Computed values

Cu2O(100) with 5.6 bridging OH/nm² (model of native copper oxide), MoCl5 adsorbed on a full inhibitor layer of butylphosphonic acid (bound by BuPO3H2 + OH* → PC4H10O3* + H2O; 5.6 per nm²), surface cell area 1.43 nm², p = 10 Pa; transition-state theory on optB88-vdW//r2SCAN+rVV10 (remark: not checked against measurements; the adsorbed precursor is ionized, so this holds only at about one per cell; with estimated vibrations); log10 of the equilibrium fractional coverage by the intact molecule, ignoring reactions (400 °C): -6.9
aqueous [MoO2(H2PO4)(OH)(H2O)2], distorted octahedral, singlet, ligand bound by 1 phosphoryl O, protonated at phosphoryl O ×2; ligand, in any protonation state: phosphate; ωB97M-V/SMD//B3LYP-D4 with no outer waters; intrinsic atomic orbital charge on Mo: 1.89 e; intrinsic atomic orbital charge on the H2PO4 ligand: -0.56 e; mean intrinsic atomic orbital charge per oxo ligand: -0.58 e; mean intrinsic atomic orbital charge per water ligand: 0.10 e; intrinsic atomic orbital charge on the hydroxide ligand: -0.37 e; intrinsic atomic orbital charge on the most positive H: 0.448 e
α-quartz silicon(IV) oxide (P3221), B_Si-P_Si associate, charge +1, spin 1/2, about C1 symmetry, nucleus: O with 1 B at 1.39 Å and 1 Si at 1.61 Å, 2.45 Å from the atom with the most spin; r2SCAN on HSE06 geometries (remark: in a test radical the isotropic part was over 25% off the all-electron value); isotropic ¹⁷O hyperfine coupling a: -4.20 MHz; axial ¹⁷O hyperfine coupling b (A∥ = a + 2b): -8.80 MHz
W native oxide, modeled as a-WO3 with 4.1 OH/nm², reaction O-H* + MoOCl4 → O-MoOCl3* + HCl, 1.46 nm² surface unit cell; ωB97M-V//r2SCAN+rVV10 (remark: r2SCAN+rVV10 missed its lab check on barriers; a lower path may exist; one patch of a glass that a learned potential made; the saddle may be that of another motion); activation barrier (from the adsorbed state): 0.96 eV; transition-state energy (relative to the separated reactants): -0.08 eV